Calculated properties

* RbAgHfSeS₂ (No. 11): r²SCAN total magnetic moment per atom 0.0 μB per atom
* Cd₂SnSF₄ (No. 166): r²SCAN volume 16 Å³/atom
* Ni2InSnO6 (R3): r²SCAN bulk elastic modulus 183 GPa
* LBO (LiB₃O₅): r²SCAN bulk elastic modulus 88 GPa
* ThNbC2 (Pnma): GGA-PBEsol shear modulus μ 113 GPa, modulus of elasticity 288 GPa
* TaNi₅Bi₂ (No. 139), (001) facet, no spin: r2SCAN+rVV10 work function 4.7 eV
* monoclinic CoSb2 (P21/c), (110) surface, no spin: r²SCAN work function 4.7 eV
* Zn₈FeGa₃O₉N₃ (No. 1): r²SCAN highest magnetic moment on any atom 3.27 μB, magnetic polarization J 0.00 T, modulus of the electron spin polarization P(EF) 0.00 %, magnetic energy difference ΔE = E_other − EFM (lowest-energy other order) -9 meV per magnetic atom
* K₁₅In₇Ir₈O₃₀ (No. 8): r²SCAN total magnetic moment per atom 0.0 μB per atom
* LiMnPO4 (I212121), interstitial H: r2SCAN+U H binding energy (one added atom) -1.24 eV, volume change on inserting one H atom -4.9 Å^3, H-induced change in net cell magnetic moment (one atom added) 1 μB
* Pt₁₀As₃Te₁₇ (No. 2): r²SCAN volume 25 Å³/atom
* BaMg₂Sb₂ (No. 164): HSE calculated direct band gap 2.11 eV, calculated Eg (with SOC) 1.14 eV
* MgZnSn2As4 (I-4), Se on As's site: a hydrogen-like model (on r2SCAN+rVV10's band mass) (remark: a hydrogen-like estimate) depth of the defect's deepest level from the nearer band edge 0.01 eV, dopant donor ionization energy EC − ED 0.01 eV
* BaTiO3 (Pnma): r²SCAN mass density 5.16 g cm⁻³, energy above the convex hull of competing phases 139 meV per atom, atomisation energy per atom 6.32 eV/atom; vs observed: BaTiO3 (P4mm): density 6.08 g/cm³
* Sc₇Ta₂N₇ (No. 139): r²SCAN mass density 6.47 g cm⁻³, energy above the convex hull of competing phases 70 meV per atom, atomisation energy per atom 6.69 eV/atom, density of states at the Fermi level 0.31 per eV per atom
* CaFeO4 (I41/amd): r²SCAN highest magnetic moment on any atom 1.23 μB, magnetic polarization J 0.00 T, magnetic energy difference ΔE = E_other − EFM (lowest-energy other order) -24 meV per magnetic atom
* PaPt₅Al (No. 123): r²SCAN formation enthalpy -1.0 eV/atom
* ZnB₆N₆ (No. 157): r²SCAN total magnetic moment per atom 0.0 μB per atom
* TaCoGe (No. 216): TASK calculated Eg,dir^TASK − Eg,fund^TASK 0.66 eV
* Pb₃Zr₁₂O₁₀ (No. 225): r²SCAN volume 16 Å³/atom
* Zr₂SiAs₃ (No. 115): r²SCAN shear modulus μ 58 GPa, modulus of elasticity 150 GPa
* CaMgMo₆S₈ (No. 1): HSE calculated bandgap energy 1.8 eV
* Tl₂Ge₇S₈ (No. 14): vdW-DF3-opt2 volume 23 Å³/atom
* SrSmInSeS3 (Pnma): r2SCAN+rVV10 bulk elastic modulus 46 GPa